When triclinic C34H42N6NiS4 (P-1) (1.5 GPa) is calculated with rVV10 (remark: doubtful: the cell isn't fully relaxed), the calculated band gap is 0.4 eV.
We ran DFT-PBEsol on monoclinic MnSnO4 (P21/c) (remark: doubtful) and found that its hole mass (harmonic mean over directions) is 6.164 m_e.
When trigonal BiSrPO6 (P312) is calculated with DFT-PBEsol, the bulk modulus is 105 GPa.
When orthorhombic Pt2FeCr (Pmmn) is calculated with PET-OMat-S (machine-learned potential), the energy relative to the Pmm2 order is -26.69 meV/atom.
When Pb3CdS3Se (R3m) is calculated with DFT-PBEsol, the calculated smallest direct gap is 0.505 eV.
When monoclinic TaGaSrSe5 (C2/c) is calculated with MACE-MPA-0 (machine-learned potential), the volume is 27 Å³ per atom.
When cubic IrHfLiGe (F-43m) is calculated with DFT-r2SCAN, the formation energy is -0.8 eV per atom.
We ran DFT-r2SCAN on monoclinic Al4Co4NbTaTi2 (Cm) and found that its lattice constant a is 5.857 Å, its lattice constant b is 8.507 Å, its lattice constant c is 6.794 Å, its density is 7.165 g/cm³, its mean distance to the nearest neighbour is 2.481 Å and its β of the conventional cell is 102.4 °.
We ran SCAN on tetragonal FeMn3Ti4 (I4/mmm) (I4/mmm site ordering, fraction of unlike pairs = 50%) (remark: doubtful: it includes the strain energy of another functional's geometry) and found that its formation energy is -0.2 eV per atom.
We ran WC on TiNiFe2Ir2Al2 (P-4m2) (remark: not the ground state) and found that its density of states within about 0.2 eV of the Fermi level is 0.886 states/eV per atom, its spin polarisation near the Fermi level is -41.21 % and its largest spin moment on one atom is 1.188 μB.
We ran rVV10+U on rhombohedral AlRh3Gd2 (R-3m) and found that its volume is 19 Å³ per atom.
When triclinic C6H10Cl4N4Sn (P-1) (4 GPa) is calculated with HSE06+D3, the longest distance from H to its first shell of neighbours is 1.077 Å and the change in volume is -19.69 %.
We ran DFT-PBEsol on rhombohedral SnLa2BaO6 (R-3) and found that its hole mass (harmonic mean over directions) is 1.123 m_e, its shear modulus (Hill average) is 39.67 GPa, its Young's modulus (Hill average) is 103.7 GPa, its elastic constant C11 is 190.7 GPa and its elastic constant C12 is 94.59 GPa.
We ran RPA@r2SCAN on rhombohedral FeV3Hf2 (R-3m) and found that its formation energy is -0.2 eV per atom.
When rhombohedral GaYCl6 (R-3) (lattice fixed to that of BiGaCl6) is calculated with SevenNet-0 (machine-learned potential), the bulk modulus is 8 GPa.
We ran AM05 on rhombohedral Ga2Au2C3 (R3m) and found that its density of states within about 0.2 eV of the Fermi level is 0.406 states/eV per atom.